Simulation summary

At the DFT-PBEsol level, ordered Sn$_{0.2}$Si$_{0.8}$C [R3m] shows a calculated band gap E$_{g}$ of 0.7 eV.